Computed values

[DFT-r2SCAN] Ca2ZnGe3 (P6_3/mmc, #194): real part of the dielectric function at 633 nm = 17, imaginary permittivity ε″ at 633 nm = 20
[DFT-r2SCAN] Sc8C3ON3 (R-3m, #166): real part of the dielectric function at 633 nm = 3.9, imaginary permittivity ε″ at 633 nm = 7.2
[DFT-r2SCAN] Zr2TiNbO (P4/mmm): real part of the dielectric function at 633 nm = -2.6, imaginary permittivity ε″ at 633 nm = 23
[r2SCAN+rVV10] CoPtTe4 (P2/m, #10): real part of the dielectric function at 633 nm = 1.9, imaginary permittivity ε″ at 633 nm = 23
[DFT-r2SCAN] SrMgIn2Ga (I-4m2, #119): real part of the dielectric function at 633 nm = -2.3, imaginary permittivity ε″ at 633 nm = 32
[DFT-r2SCAN] ZrCoRhGa (F-43m, #216): real part of the dielectric function at 633 nm = 13, imaginary permittivity ε″ at 633 nm = 15
[DFT-r2SCAN] CuAgAu (C2/m, #12): real part of the dielectric function at 633 nm = -12, imaginary permittivity ε″ at 633 nm = 4.9
[DFT-r2SCAN] La4Co2Ni (I-42d, #122): real part of the dielectric function at 633 nm = -9.2, imaginary permittivity ε″ at 633 nm = 28
[DFT-r2SCAN] ScPt2Ga (P6_3/mmc, #194): real part of the dielectric function at 633 nm = 3.0, imaginary permittivity ε″ at 633 nm = 14
[r2SCAN+U] BaPuTi2O6 (P4/mmm, #123): real part of the dielectric function at 633 nm = 3.8, imaginary permittivity ε″ at 633 nm = 0.47
[DFT-r2SCAN] SmRuGe (Pnma): real part of the dielectric function at 633 nm = 2.6, imaginary permittivity ε″ at 633 nm = 17
[DFT-r2SCAN] HfZr5In2 (Pbam): real part of the dielectric function at 633 nm = -3.0, imaginary permittivity ε″ at 633 nm = 22